Simulation summary

## Mo at the Σ7 (0001) twist grain boundary in hcp Ru, substituting for Ru, 0.75 solute atoms per nm²
r2SCAN + Landauer transport results
remark: this method missed its lab check on pure metals' clean boundaries; may not be converged
added area-specific resistance vs. the undoped boundary: 0.010 fΩ m²
area-normalized resistance: 0.637 fΩ m²
mean electron reflectivity: 51.8 %
Landauer G/A: 0.8130 ×10¹⁵ S/m²

## fcc Cu Σ5 (210)[001] symmetric tilt grain boundary with N segregant, interstitial solute, areal density 7.0 nm⁻²
PBEsol + Landauer transport results
remark: the same calculation in r2SCAN missed its lab check on pure metals' clean boundaries
added area-specific resistance vs. the undoped boundary: 1.17 fΩ m²
area-normalized resistance: 1.31 fΩ m²
mean electron reflectivity: 60.2 %
Landauer G/A: 0.4615 ×10¹⁵ S/m²

## Zn at the Σ17 (530)[001] symmetric tilt grain boundary in bcc Mo, substituting for Mo, 1.15 solute atoms per nm²
PBEsol + Landauer transport results
remark: the same calculation in r2SCAN missed its lab check on pure metals' clean boundaries; may not be converged
added area-specific resistance vs. the undoped boundary: -0.025 fΩ m²
area-normalized resistance: 0.786 fΩ m²
mean electron reflectivity: 49.3 %
Landauer G/A: 0.6271 ×10¹⁵ S/m²

## Σ5 (310)[001] symmetrical tilt grain boundary of CsCl-type NiAl with interstitial nitrogen, number of solute atoms per unit GB area = 3.86 nm⁻²
PBEsol + Landauer transport results
remark: the same calculation in r2SCAN missed its lab check on pure metals' clean boundaries; the solute changed the boundary's structure
added area-specific resistance vs. the undoped boundary: 0.331 fΩ m²
area-normalized resistance: 0.887 fΩ m²
mean electron reflectivity: 47.2 %
Landauer G/A: 0.5317 ×10¹⁵ S/m²

## aluminum at the symmetric [11̄0] tilt boundary Σ3 (112) of fcc rhodium, substitutional at Rh site, 2.83 solute atoms/nm²
LAK + Landauer transport results
remark: the same calculation in r2SCAN missed its lab check on pure metals' clean boundaries; may not be converged
added area-specific resistance vs. the undoped boundary: 0.122 fΩ m²
area-normalized resistance: 0.469 fΩ m²
mean electron reflectivity: 52.2 %
Landauer G/A: 1.113 ×10¹⁵ S/m²